When an O atom (neighbours Ga at 1.83 Å (which has 4 O), In at 2.11 Å (6 O), In at 2.18 Å (5 O)) in InGaZnO4 in the amorphous state (defect-free, quenched sample 8, 1 eV broadening, energy scale calibrated to ZnO's measured peak) is calculated with LAK with a full core hole on r2SCAN geometries (remark: not checked against measurements; a learned potential made the glass), the peak cross-section of the O K-edge absorption (1st of 2 peaks) is 0.87 Mb and the peak cross-section of the O K-edge absorption (2nd of 2 peaks) is 0.89 Mb.